When one Si atom adsorbed on a monolayer of h-BN is calculated with r²SCAN+rVV10, the distance to the closest B atom at the transition state for the easiest surface hop is 2.97 angstrom, the Δz from the clean surface's topmost atom, at the saddle point of the hop with the lowest activation energy is 2.84 angstrom, the net atomic charge from Bader analysis at the saddle of the easiest hop is -0.01 e and the adatom spin moment magnitude (Hirshfeld) at the lowest-barrier hopping saddle point is 1.80 Bohr magnetons.